First-principles data

Compound, Space group, Case, Method, Result
WTi2IrO8, Cmm2, at 20 GPa, r2SCAN, volume 10.1 Å³ per atom
CH3N3O2Se, P-1, +1.6% biaxial strain in the (010) plane, HSE06+D3, longest distance from C to its first shell of neighbours 1.089 Å